We ran DFT-PBEsol on a freestanding sheet of BaSrHf2Se12 (remark: doubtful: the cell and its end members may not have kept one structure) and found that its mixing energy relative to isostructural SrHfSe6 and BaHfSe6 sheets is 5.460 meV/atom.